1. ScTiCo2 (P4/mmm, tetragonal), (110) surface plane, 6.3 Å film: DFT-PBEsol density of states within about 0.2 eV of the Fermi level 0.821 states/eV per atom, largest spin moment on one atom 0.000 μB
2. Ti4GaAlN2 (P-6m2, hexagonal), neutral Al-on-Ti antisite defect (site 2 of 2), 32-atom cell: DFT-PBEsol density of states within about 0.4 eV of the Fermi level 0.420 states/eV per atom